When Mg-Zr co-doped wurtzite GaN with 8.33% Mg and 8.33% Zr on the cation sites ((0001) layer under equibiaxial strain of 0%, one Ga40Mg4Zr4N48 special quasi-random cell, domain-wall-free polarity inversion through the h-BN-like layered structure) is calculated with r2SCAN (remark: not checked against measurements), the energy barrier to polarisation reversal, ΔE_b is 430.6 meV per formula unit, the energy of the switched state relative to the initial state, with the dopant sites unchanged is 3.0 meV per formula unit and the spontaneous polarization P_s (half the switched charge along c) is 125.5 μC/cm².
We ran PBEsol ΔSCF on r²SCAN geometries on a complex of substitutional F on the O site and substitutional La on the Zr site in monoclinic zirconia (charge 0, on the O site with 3 Zr at 2.05 to 2.16 Å, atom: Zr with 6 O at 2.06 to 2.18 Å and 1 F at 2.19 Å, 2.2 Å from the defect) (remark: such values missed their lab check, which had only other elements) and found that its Zr 3d XPS chemical shift relative to the defect-free host is 0.28 eV.
We ran r2SCAN on antipolar orthorhombic (Pbca) Hf0.5Zr0.5O2 where Mg occupies 3.12% of the cation sites and the O sublattice has 1.56% compensating and 1.56% uncompensated vacancies (stress-free, Zr16Hf15MgO62 SQS supercell, one configuration) (remark: not checked against measurements) and found that its calculated E_g (counting any defect levels) is 1.71 eV.
When Na diffusion via vacancies in Ti2AlC (P63/mmc) (substitutional on the Al site, paired with V_Al) is calculated with RPBE on r²SCAN geometries (remark: the same calculation in r2SCAN missed its lab check; a structure wasn't relaxed in its final electronic state), the diffusion activation energy at constant vacancy concentration is 0.70 eV.
When Os on Al's site in alpha-Al2O3 (R-3c) (in its lowest form at each charge) is calculated with DD-r²SCAN (remark: not checked against measurements), the min eig(P_ij), elastic dipole tensor, q = -1, E_F − E_VBM = 0 (positive for expansion) is 9.9 eV, the middle eigenvalue of the elastic dipole tensor, charge state -1, E_F at the valence band maximum (positive for lattice expansion) is 18.9 eV and the elastic dipole tensor, max. principal value (q = -1, E_F at VBM, > 0 for expansion) is 18.9 eV.
We ran DD-r²SCAN on the W interstitial in monoclinic hafnium oxide (P21/c) (μ_tot(q = +1) = 1 μB, μ_tot(q = 0) = 0 μB) (remark: the spin is unsure; such values missed their lab check) and found that its vertical transition energy for radiative electron capture, initial charge state +1 is 0.70 eV and its vertical photoionization energy for electron emission from charge state 0 is 2.45 eV.
When the reaction O-Al(OMe)2* + H2O → O-Al(OH)(OMe)* + MeOH (co-reactant's ligand exchange; following O-H* + Al(OMe)3 → O-Al(OMe)2* + MeOH; the grafted Al is bonded to one O and one OH of the surface) on (101)-oriented alpha-cristobalite SiO2 with a silanol number of 4.9 OH/nm2 (all single silanols) (in-plane supercell area of 1.63 nm²) is calculated with transition-state theory on rev-vdW-DF2//r²SCAN+rVV10 (remark: r2SCAN+rVV10 missed its lab check on barriers; the products lie above the transition state), the log10(k_f/s⁻¹) at 100 °C starting from the adsorbed pre-reaction complex is 8.4, the log10(k_f/s⁻¹) at 200 °C starting from the adsorbed pre-reaction complex is 9.1, the log10(k_f/s⁻¹) at 300 °C starting from the adsorbed pre-reaction complex is 9.5 and the log10(k_f/s⁻¹) at 400 °C starting from the adsorbed pre-reaction complex is 9.9.
When vacancy-containing ZrO2, antipolar o-phase (Pbca), 1.56% of O lattice sites unoccupied without compensation (lattice-matched to the (001) plane of the polar phase at +2% biaxial strain, in its own lowest-energy orientation, Zr32O63 supercell) is calculated with HSE06 on r²SCAN+rVV10 geometries (remark: not checked against measurements), the total energy difference with respect to the Pca2_1 ferroelectric film is -9.4 meV per formula unit.